Compound & Space group & Case & Method & Remark & Elastic Debye temperature [K] \\
\hline
C4H4I2HgN2 & C2/c & - & r²SCAN+D3(BJ) & - & 132.4 \\
orthorhombic NiLi₂Sr & Cmcm & - & DFT (PBEsol) & - & 260.6 \\
trigonal Mn₆CN₂ & P3̄1m & - & DFT-LDA & doubtful: it relaxed to a cell whose proportions differ from the given one's by over 8% & 737.4 \\
BeCdHgSe3 & P3m1 & - & r2SCAN meta-GGA & - & 189.0 \\
tetragonal Ag₂PtSc & P4/mmm & - & DFT (PBEsol) & - & 208.1 \\
monoclinic PbBePSb & Cc & at the lattice parameters of BeSnPSb & r2SCAN meta-GGA & - & 273.5 \\
monoclinic CdCa₅ & C2/m & - & r2SCAN meta-GGA & - & 174.4 \\
orthorhombic TiAl₂N₃ & Cmmm & at the lattice parameters of Sc₂TiN₃ & r2SCAN meta-GGA & - & 715.1 \\
orthorhombic ordered AgCl₀.₅I₀.₂₅Br₀.₂₅ & Ama2 & - & PET-MAD-S 1.6 (machine-learned potential) & - & 93.85 \\
BeZn3Se2Te2 & Pmm2 & - & DFT (PBEsol) & - & 269.1 \\
BaHg2 & Imma & - & r2SCAN meta-GGA & - & 97.19 \\
hexagonal PbCsSb & P6₃mc & - & r2SCAN meta-GGA & - & 127.0 \\
K2CdSnI6 & R3 & - & r2SCAN meta-GGA & - & 106.0 \\
orthorhombic PbAu₃La₄ & Pmm2 & - & HSE06 hybrid DFT & - & 132.8 \\
monoclinic PbSi₄O₉ & C2 & - & HSE06 hybrid DFT & - & 597.8 \\
orthorhombic Zn₆Au₂CuTa₃ & Cmmm & - & r2SCAN meta-GGA & - & 288.8 \\
Hf2Ni2GaBi & P-4m2 & - & r2SCAN meta-GGA & - & 329.8 \\
monoclinic In₅N₂As₂Sb & Cm & - & PET-MAD-S 1.6 (machine-learned potential) & - & 255.7 \\
monoclinic Pt₃SiGe₄ & Pm & - & r2SCAN meta-GGA & - & 252.5 \\
orthorhombic ordered Ga₀.₆₂₅Al₀.₃₇₅P₀.₁₂₅Sb₀.₈₇₅ & Pmm2 & - & PET-OMAD-S (machine-learned potential) & - & 260.4 \\
triclinic Ga₂CdS₂Se₂ & P1 & - & LC-ωPBE & - & 265.5 \\
tetragonal IrCr & P4/mmm & - & DFT (PBEsol) & - & 496.0 \\
Nb3WCo2Si4 & C2 & - & r2SCAN meta-GGA & - & 573.3 \\
orthorhombic ordered TiGa₀.₇₅Al₀.₂₅ & Pmm2 & at the lattice parameters of Zr₄Ga₃Al & r2SCAN meta-GGA & - & 363.3 \\
orthorhombic SnZr₃N & Cmcm & at the lattice parameters of Ti₃SnN & r2SCAN meta-GGA & - & 462.0 \\
orthorhombic FeCu₅ & Cmmm & - & DFT (PBEsol) & - & 377.5 \\
Mg3RuPd2InPb2 & Amm2 & - & DFT (PBEsol) & - & 224.2 \\
MgHgCdS3 & P3m1 & - & DFT (PBEsol) & - & 214.6 \\
monoclinic ScC₂ & C2/c & - & DFT (PBEsol) & - & 539.7 \\
orthorhombic YbCl₂ & Pnnm & at the lattice parameters of YbBr₂ & r2SCAN meta-GGA & - & 183.0 \\
orthorhombic ordered Mg₀.₂₅Cd₀.₂₅Hg₀.₅S & Pmm2 & at the lattice parameters of MgCdHg₂Se₄ & r2SCAN meta-GGA & - & 211.9 \\
GeSi4 & I41/amd & - & HSE06 hybrid DFT & - & 567.1 \\